DFT results

We ran r2SCAN meta-GGA on cubic cobalt diselenide and found that its ε2 at 0.5 eV excluding the intraband (Drude) term is 32, its ε2 at 0.75 eV excluding the intraband (Drude) term is 23, its ε2 at 1 eV excluding the intraband (Drude) term is 13, its ε2 at 1.25 eV excluding the intraband (Drude) term is 7.0, its ε2 at 1.5 eV excluding the intraband (Drude) term is 5.0 and its ε2 at 2 eV excluding the intraband (Drude) term is 13.
When AgPt₂Ca₄ (space group R3̄m) is calculated with r2SCAN meta-GGA, the ε2 at 0.5 eV excluding the intraband (Drude) term is 38, the ε2 at 0.75 eV excluding the intraband (Drude) term is 43, the ε2 at 1 eV excluding the intraband (Drude) term is 39, the ε2 at 1.25 eV excluding the intraband (Drude) term is 23, the ε2 at 1.5 eV excluding the intraband (Drude) term is 16 and the ε2 at 2 eV excluding the intraband (Drude) term is 16.
When Ag₃LaCa (space group Cmcm) is calculated with r2SCAN meta-GGA, the ε2 at 0.5 eV excluding the intraband (Drude) term is 89, the ε2 at 0.75 eV excluding the intraband (Drude) term is 63, the ε2 at 1 eV excluding the intraband (Drude) term is 39, the ε2 at 1.25 eV excluding the intraband (Drude) term is 21, the ε2 at 1.5 eV excluding the intraband (Drude) term is 14 and the ε2 at 2 eV excluding the intraband (Drude) term is 8.3.
We ran r2SCAN meta-GGA on Mn₄CuS₈ (space group F4̄3m) and found that its ε2 at 3 eV excluding the intraband (Drude) term is 10 and its ε2 at 5 eV excluding the intraband (Drude) term is 6.3.
We ran r2SCAN meta-GGA on Ga₈Mg₃Sr₃ (space group Immm) and found that its ε2 at 0.5 eV excluding the intraband (Drude) term is 53, its ε2 at 0.75 eV excluding the intraband (Drude) term is 28, its ε2 at 1 eV excluding the intraband (Drude) term is 18, its ε2 at 1.25 eV excluding the intraband (Drude) term is 23, its ε2 at 1.5 eV excluding the intraband (Drude) term is 37 and its ε2 at 2 eV excluding the intraband (Drude) term is 29.
We ran r2SCAN meta-GGA on TiZr₂N₂ (space group C2/m) and found that its ε2 at 0.5 eV excluding the intraband (Drude) term is 49, its ε2 at 0.75 eV excluding the intraband (Drude) term is 43, its ε2 at 1 eV excluding the intraband (Drude) term is 31, its ε2 at 1.25 eV excluding the intraband (Drude) term is 27, its ε2 at 1.5 eV excluding the intraband (Drude) term is 26 and its ε2 at 2 eV excluding the intraband (Drude) term is 17.
We ran r2SCAN meta-GGA on ordered Mg₀.₁₈₇₅Zn₀.₈₁₂₅ (space group Amm2) and found that its ε2 at 3 eV excluding the intraband (Drude) term is 6.9 and its ε2 at 5 eV excluding the intraband (Drude) term is 1.4.
We ran r2SCAN meta-GGA on Ga₅InSc₆ (space group Immm) and found that its ε2 at 3 eV excluding the intraband (Drude) term is 15 and its ε2 at 5 eV excluding the intraband (Drude) term is 8.9.
We ran r2SCAN meta-GGA on AlMoSi (space group Fdd2) and found that its ε2 at 0.5 eV excluding the intraband (Drude) term is 6.4, its ε2 at 0.75 eV excluding the intraband (Drude) term is 5.3, its ε2 at 1 eV excluding the intraband (Drude) term is 5.1, its ε2 at 1.25 eV excluding the intraband (Drude) term is 6.3, its ε2 at 1.5 eV excluding the intraband (Drude) term is 12 and its ε2 at 2 eV excluding the intraband (Drude) term is 22.
When SnPtSc (space group P6̄2c) is calculated with r2SCAN meta-GGA, the ε2 at 3 eV excluding the intraband (Drude) term is 16 and the ε2 at 5 eV excluding the intraband (Drude) term is 9.6.
When SnBa₃N (space group P6₃/mmc) is calculated with r2SCAN+rVV10, the ε2 at 3 eV excluding the intraband (Drude) term is 7.2 and the ε2 at 5 eV excluding the intraband (Drude) term is 5.3.
We ran r2SCAN meta-GGA on ZnPtNb₂ (space group Pmmm) and found that its ε2 at 3 eV excluding the intraband (Drude) term is 19 and its ε2 at 5 eV excluding the intraband (Drude) term is 9.3.
We ran r2SCAN meta-GGA on Ca2Rh3CuGe4 (space group P-4m2) and found that its ε2 at 0.5 eV excluding the intraband (Drude) term is 105, its ε2 at 0.75 eV excluding the intraband (Drude) term is 66, its ε2 at 1 eV excluding the intraband (Drude) term is 37, its ε2 at 1.25 eV excluding the intraband (Drude) term is 26, its ε2 at 1.5 eV excluding the intraband (Drude) term is 18 and its ε2 at 2 eV excluding the intraband (Drude) term is 7.4.
We ran r2SCAN meta-GGA on TaNbC2 (space group R3m) and found that its ε2 at 3 eV excluding the intraband (Drude) term is 20 and its ε2 at 5 eV excluding the intraband (Drude) term is 11.
When W10Si3B3 (space group Fmm2) is calculated with r2SCAN meta-GGA, the ε2 at 3 eV excluding the intraband (Drude) term is 12 and the ε2 at 5 eV excluding the intraband (Drude) term is 12.
When NiTa₂S₆ (space group C2/m) is calculated with r2SCAN+rVV10, the ε2 at 3 eV excluding the intraband (Drude) term is 9.4 and the ε2 at 5 eV excluding the intraband (Drude) term is 9.4.